According to PBEsol, K2AgBr7 (I4/mmm, no. 139) has a lowest optical phonon at the zone centre (negative if imaginary) of -38.33 cm⁻¹. According to HSE12s, TiIr2Ga (I4/mmm, no. 139) (-3% [001] uniaxial strain, lateral dimensions fixed) has a computed band gap of 0.00 eV.